Calculated properties

Q: What does HISS give for Sc3MnIn2 (P4/mmm) (remark: doubtful; without LO-TO splitting)?
A: The highest Γ-point phonon frequency is 219 1/cm.

Task: estimate the PBEsol result for ordered Mg0.25Cd0.75S0.25Se0.75 (R3m) ((0001) in-plane biaxial strain of -1%).
Answer: V/N 26.4 Å3/atom

Task: estimate the evGW0@r2SCAN result for ZrSn2S3Se3 (P3m1) (+1.5% [11-20] uniaxial strain).
Answer: theoretical band gap Eg 1.41 eV

Task: estimate the r2SCAN+rVV10 result for HgGeS (P3m1) ((0001) in-plane biaxial strain of -1.2%).
Answer: relative change in the (0001) interplanar spacing 1.130 %

Q: What does BEEF-vdW give for HfNb2N3 (P-6m2)?
A: The V/N is 11.1 Å3/atom.

Q: What does PBEsol give for FeNi2ZnN (P4/mmm)?
A: The theoretical band gap Eg is 0.00 eV.

Task: estimate the PBEsol result for SrLa2TiO6 (C2/m).
Answer: conduction-band effective mass 1.41 m_e

Task: estimate the PBEsol result for Pb3Sn3Se2Te4 (C2/m) ((010) in-plane biaxial strain of +3%).
Answer: strain energy Es 14.51 meV atom⁻¹ and direction-averaged in-plane stress σip (positive for tension) 2.375 GPa